First-principles data

* ordered Sc0.125Al0.875N [Cm], vanadium replacing scandium, an ordered alloy: DD-RSH-CAM nearest-neighbour distance dNN of V (neighbour: N), charge -1 2.04 Å, V off-site displacement, q = -1 0.04 Å